{"compound": "tetragonal Cu2TlAlS4", "space_group": "I-42m, #121", "method": "PET-OMat-S (machine-learned potential)", "average volume per atom [Å3/atom]": 21}
{"compound": "CeIrGa3", "space_group": "Fmm2", "method": "DFT-LDA", "average volume per atom [Å3/atom]": 18}